Calculated properties

[PBEsol] bare GaAs(110), band of the Ga-O stretch of O bonded to Ga and Mo (mixed with the skeletal bend at Mo bonded to As, Cl and two O; skeletal bend at Ga bonded to three As and O; one mode per cell) at the reacting site after the step MoO2Cl2 → MoO2Cl* + Cl*, 1.4 nm² cell (remark: the product may have lower forms): vibrational frequency in the harmonic approximation = 316 1/cm
[LAK with a full core hole on r²SCAN geometries] amorphous Ga-Zn oxide (Ga:Zn = 2:1), O atom (neighbours Ga at 1.84 Å (which has 4 O), Ga at 1.86 Å (5 O), Ga at 1.96 Å (5 O)), defect-free, quenched sample 8, 1 eV broadening, energy scale calibrated to ZnO's measured peak (remark: such values missed their lab check; a learned potential made the glass): onset energy of the oxygen K-edge NEXAFS spectrum at the 0.25 Mb level = 533.10 eV, E_centroid (O K-edge XAS, 528–548 eV) = 539.04 eV, X-ray absorption peak energy Ep (O K edge, 1st of 3 peaks) = 534.9 eV, O K-edge XAS peak position (peak 2 of 3) = 538.9 eV, E_peak (O K-edge absorption, peak 3 of 3) = 544.0 eV
[RPBE] diffusion of the interstitial C along the (112)[1-10] symmetric tilt grain boundary in θ-CuAl2 (remark: not checked against measurements; some host atoms leave their sites in the lowest form): ΔE_seg (reference: same defect in bulk CuAl2, negative = segregation favored) = -0.28 eV
[r²SCAN+rVV10] F-terminated Ge(100)-(2×1) (one F per dimer atom), etch step (*Ge)2GeF2 + Br2(g) → (*Ge)GeBrF2 + *GeBr (Br2 breaking the Ge-Ge back bond; once the site has reacted with 1 F2), 1.28 nm² cell: length of the shorter of the two Ge-Br bonds formed, in the product = 2.34 Å, new Ge–Br bond length in the final state, longer of the two = 2.42 Å
[r²SCAN molecular dynamics] clean (-111) surface of monoclinic HfO2, one impact of a neutral 25 eV Ar atom, incident at 30° from the normal, on a line that passes 1.97 Å from O 1.0 Å below the top and 0.48 Å from Hf 1.5 Å below the top, slab at 0 K, depths below the host's highest atom, negative above it (remark: one trajectory, not a mean): ΔPE at 1.2 fs = -0.02 eV, ΔPE at 7.1 fs = -0.02 eV, ΔPE at 13 fs = 0.02 eV, ΔPE at 18.9 fs = 0.23 eV, ΔPE at 24.9 fs = 0.99 eV, ΔPE at 30.9 fs = 4.79 eV
[HSE06] interstitial H near the interface of amorphous Al2O3 on amorphous Si3N4, 2.4 Å into the amorphous Si3N4 from interface 2, bonded to 1 N at charge +1, bonded to 1 Si at charge -1 (remark: one site in one model; its depth differs with its charge): total spin moment in charge state +1 = 0.00 Bohr magnetons, shortest bond distance from the H atom, to a neighbouring N, charge state +1 = 1.012 Å, q_IAO(H), charge state +1 = 0.34 e
[r²SCAN+rVV10] Si(100)-2×1 saturated with one NH2 and one H per dimer (NH2 groups aligned on one side of the row), band of the antisymmetric N-H stretch of NH2 bonded to Si (one mode per cell) at the reacting site after the step N-H* + SiMe3(NMe2) → N-SiMe3* + HNMe2, 1.2 nm² cell (remark: not checked against measurements; the product may have lower forms): integrated IR absorption intensity per cell, polarised along the surface normal = 1.9 km/mol
[LAK on r²SCAN geometries] amorphous phase of In-Ga-Zn-O with 1:4:1 cation stoichiometry, O vacancy with one H 2.2 Å away (charge 0; as H on metal; the missing O was bonded to 3 Ga; the metals nearest to the vacant site are Ga at 1.6 Å, Ga at 1.7 Å, Ga at 2.4 Å, Ga at 3.7 Å and Ga at 3.7 Å) (remark: not checked against measurements; a learned potential made the glass; this form is never the stable one in HSE06): overall ESR hyperfine broadening from In, Ga and H nuclei (standard deviation σ) = 69.3 mT, standard deviation σ of the entire In, Ga and H hyperfine pattern in ESR after removing the nucleus with the largest contribution = 13.5 mT, unpaired-spin participation ratio relative to the cell size (about 170 atoms) = 0.032
[RPBE] Ru/Os(0001) (single adatom, B step, triangular microfacet) (remark: the same calculation in r2SCAN+rVV10 missed its lab check on barriers; functionals disagree on its spin): migration barrier on the upper terrace, by hopping = 0.614 eV, activation energy for adatom hopping along the foot of the step = 0.613 eV, E_hop for descent over the step (from the upper edge) = 0.295 eV, Schwoebel barrier for hopping over the step edge (descent saddle less terrace saddle) = -0.210 eV
[RPBE] yttrium diffusion along the Σ5 (210)[001] symmetric tilt grain boundary in fcc rhodium (remark: the same calculation in r2SCAN missed its lab check): energy difference between substitutional Y and the most stable state of Y there = 0.50 eV, substitutional yttrium–rhodium vacancy pair energy relative to the most stable yttrium state there = 0.00 eV, ΔE_int for Y (interstitial or interstitialcy, relative to the most stable Y state there) = 1.40 eV
[r²SCAN+rVV10] initially bare Ag(111), after adsorbing 6.9 S per nm², reaction 1/2 S2(g) → S(surface), 0.86 nm² cell (remark: this method missed its lab check; a rebuilt layer, which a real surface needn't reach): average ΔE of reaction over the coverage range from zero to the present coverage = -1.34 eV, interval-averaged reaction energy (coverage from 4.6/nm² to the current coverage) = -1.24 eV
[RPBE//rev-vdW-DF2] SiH3SiH* → SiH3* + SiH* step on the Si-terminated ZrSi2(021) slab (bulk axes ordered c < a < b) (remark: not checked against measurements; a bond is so stretched that an adsorbate may be little more than its pieces): surface reaction energy ΔE, each adsorbate in its own cell = -0.78 eV
[r2SCAN] amorphous Ga-Zn mixed oxide with a molar Ga-to-Zn ratio of 5:1, O atom (bonded to 3 Ga; 2.69 Å from the defect) at an O vacancy holding two H (charge +2; as one H on metal and a hydroxyl; the missing O was bonded to 2 Ga and 1 Zn; nearest metals Ga at 1.8 Å, Ga at 2.1 Å, Zn at 2.5 Å, Ga at 2.9 Å and Ga at 3.1 Å) (remark: not checked against measurements; a learned potential made the glass; without the cell's charged background, about 0.2 eV higher per unit of positive charge; with the core hole its sign may differ): O 1s binding energy shift without final-state effects, relative to the O average in the defect-free film = 0.67 eV, O 1s binding energy shift in the initial-state approximation, relative to the same atom without the defect = 0.35 eV
[PBE0-D3(BJ) on r²SCAN+rVV10 geometries] a-Y2O3, one Ar atom, at one cell's lowest site, centred 2.14 Å from the nearest atom of the undisturbed glass, closest contact Ar to Y 2.73 Å (remark: not checked against measurements; a learned potential made the glass; bonds of the glass change): ΔE_sol (free gas → dissolved state, negative if exothermic) = 1.24 eV
[rev-vdW-DF2//r²SCAN+rVV10] W(110) + 0.5 ML O (2×1, 3-fold hollow) + 21.2 F(ads) per nm², removal of one surface atom as WO2F2(g), 1.13 nm² cell (remark: not checked against measurements; a rebuilt layer, which a real surface needn't reach; an upper bound): lowest removal energy found among the sites, with any ligands supplied by the surface = 2.41 eV
[TASK] near-interface Zn_Al in an a-Al2O3/a-InGaZnO4 stack, 5.0 Å into the amorphous Al2O3 from interface 1, at a site bonded to 5 O (remark: one site in one model; not converged with the cell's size; the same calculation in HSE06 missed its lab check): defect effective U parameter centered on charge state 0 = 0.82 eV
[HSE06 on r²SCAN geometries] amorphous phase of In-Ga-Zn-O with 2:1:3 cation stoichiometry, Zn atom (bonded to 4 O at 1.88 to 2.09 Å), defect-free, quenched sample 7 (remark: such values missed their lab check; a learned potential made the glass; the sign means little, as η is near 1): ⁶⁷Zn quadrupolar coupling constant C_Q = -24.5 MHz
[LAK on r²SCAN geometries] amorphous phase of In-Ga-Zn-O with 5:1:3 cation stoichiometry, O atom (bonded to 3 In and 1 Zn; to 4 In and 1 Zn without the defect; 3.55 Å from the defect) at interstitial H (charge +1; as a hydroxyl; nearest metals In at 2.6 Å, In at 2.6 Å, In at 2.7 Å, In at 2.7 Å and In at 2.8 Å) (remark: such values missed their lab check; a learned potential made the glass): nuclear quadrupole coupling constant C_Q of ¹⁷O = 2.88 MHz
[r2SCAN] F_i in a-In-Ga-O (In:Ga = 1:5), at a site where it rests at charge -1 as a fluoride ion, with F bonded to Ga at 1.83 Å, In at 2.15 Å, Fermi level at the conduction band minimum, against ½F2 (remark: a learned potential made the glass; not checked against measurements; one site in one model): formation energy in charge state -1 = -3.22 eV
[HSE06 on r²SCAN geometries] amorphous In-Ga-Zn oxide (In:Ga:Zn = 1:3:2), O atom (bonded to 1 In, 1 Ga and 1 Zn; 1.84 Å from the defect) at interstitial H (charge -1; as a hydroxyl; nearest metals Zn at 2.3 Å, Zn at 2.4 Å, Ga at 2.6 Å, In at 2.6 Å and In at 3.0 Å) (remark: such values missed their lab check; a learned potential made the glass; metals trap two of the electrons, and in HSE06 such forms are almost never as stable as charge +1): nuclear quadrupole coupling constant C_Q of ¹⁷O = 5.10 MHz
[r2SCAN] H interstitial near the HfO2/GaN(0001) interface, 0.1 Å into the GaN from interface 2, the N face, (000-1), of GaN against HfO2, bonded to 1 N at charge +1, bonded to 2 Hf at charge -1, Fermi level at the VBM of GaN, against H2 molecules (remark: one site in one model; not checked against measurements): defect formation energy in charge state +1 = -2.04 eV, defect formation energy in charge state -1 = 2.49 eV
[DD-RSH-CAM] normal spinel Al2MgO4, vanadium-for-aluminum substitution (remark: this method missed its lab check on levels): PL band width W(300 K) for electron capture by the +1 state = 0.84 eV
[r2SCAN] amorphous Ga2O3, O atom (bonded to 3 Ga at 1.83 to 1.93 Å), defect-free, quenched sample 7 (remark: such values missed their lab check; a learned potential made the glass): nuclear quadrupole coupling constant C_Q of ¹⁷O = 5.52 MHz, EFG asymmetry parameter η = 0.33
[ωB97M-V//ωB97X-D3(BJ)] electron-impact fragmentation of LaCl2(NiPr2) gas into the cation LaCl(NiPr2)⁺ and the atomic anion Cl⁻ (remark: not checked against measurements): thermochemical onset at 0 K = 6.68 eV
[LAK on r²SCAN geometries] heavily doped BP (F-43m) with 1.56% substitution of P by Se ([Se] = 6.7×10²⁰ cm⁻³), periodic array of neutral dopants, at the undoped r2SCAN lattice, no spin-orbit coupling (remark: not checked against measurements): number of free electrons per dopant atom = 1
[ωB97M-V/C-PCM//B3LYP-D4] aqueous cleavage of the Si-H bond of SiH-H on an edge of a ten-atom cage cut from silicon and capped with H, as on a (100) face (a cluster model of silicon) by HF with H3O⁺, 3 further explicit waters, etchant at 1 mol/L, its parts already together, direct path with no adduct (remark: this method missed its lab check): largest free energy barrier at 25 °C measured from the reactants or any preceding minimum = 114.2 kJ/mol, log10 of the Eyring rate constant per bond (s⁻¹) at 25 °C and 1 M preassociated etchant = -7.2
[r²SCAN+rVV10] GdScO3 perovskite, (110) film at 0% biaxial strain, space group P-1 (remark: not checked against measurements): CN_eff(Sc) = 6, maximum Sc displacement from the ideal position = 0.00 Å, maximum O displacement from the ideal position = 0.74 Å
[harmonic transition-state theory on rev-vdW-DF2] reaction iPr-amd* → CH3CH(CH2)NC(CH3)NCH(CH3)CH3* + H* on Ni/Si-terminated NiSi(010) (axes b < a < c), iPr-amd: N,N'-diisopropylacetamidinate (remark: this method missed its lab check on barriers): lg(k_fwd/s⁻¹) at 200 °C = 3.1, lg(k_fwd/s⁻¹) at 300 °C = 4.7, lg(k_fwd/s⁻¹) at 400 °C = 5.9, log10(k_rev/s⁻¹) at 300 °C, per site at unit coverages = 0.2
[rev-vdW-DF2] Mo(CH2CHCH2)Cp(CO)2 adsorbed on Mo(321) precovered with 1.8 CH2CHCH2 per nm², 1.67 nm² cell (remark: this method missed its lab check on clean surfaces; the layer rearranges into a higher form than its reference, and a lower one may exist; an adsorbate's ring lies on the surface, and has nearly left its metal; the search may have missed a lower arrangement of the layer): binding energy to the surface (negative if bound) = -5.21 eV
[r2SCAN] F-43m SiGe with [Be_Si] = 1.5×10²¹ cm⁻³ (6.25% of Si sites), ordered alloy, periodic array of neutral dopants, at the undoped r2SCAN lattice, no spin-orbit coupling (remark: the same calculation in HSE06 missed its lab check): theoretical ΔEg on doping (host-like band edges) = -0.112 eV
[r2SCAN] zinc blende AlN co-doped with 8.33% Li and 16.7% Ti on the cation sites, stress-free, one quasi-random Al36Ti8Li4N48 cell (remark: not checked against measurements): a lattice parameter = 4.424 Å
[r2SCAN] amorphous phase of In-Ga-Zn-O with 1:1:2 cation stoichiometry, Zn atom (bonded to 4 O at 1.91 to 2.27 Å), defect-free, quenched sample 7 (remark: such values missed their lab check; a learned potential made the glass): ⁶⁷Zn quadrupolar coupling constant C_Q = -27.8 MHz, EFG asymmetry parameter η = 0.83